SiO2(101) (α-cristobalite, single SiOH: 4.9 nm⁻²), C atom (in a molecule with no bond to the surface; bonded to 3 H and N; one of 3 alike) of intact adsorbed AlH3(NMe3), coverage 0.61 per nm² by PBEsol ΔSCF on r2SCAN+rVV10 geometries (remark: not checked against measurements) => core-level C 1s binding-energy shift (relative to C bonded to 3 H and N in gaseous AlH3(NMe3)) -0.06 eV
non-crystalline HfO2 carrying 6.7 OH per nm² of surface, C atom (in C5HF6O2; bonded to O and 2 C; one of 2 alike) of reacted hexafluoroacetylacetone (enol) (split into C5HF6O2 (on Hf) and H (on O)), coverage 0.84 per nm² by PBEsol ΔSCF on r2SCAN+rVV10 geometries (remark: not checked against measurements; one small patch, and a learned potential made the glass; other products may be lower; less sure, as electrons probably drifted into a level that the hole pulls down) => core-level C 1s binding-energy shift (relative to C bonded to O and 2 C in gaseous Hhfac, a mean over 2 such atoms) -2.44 eV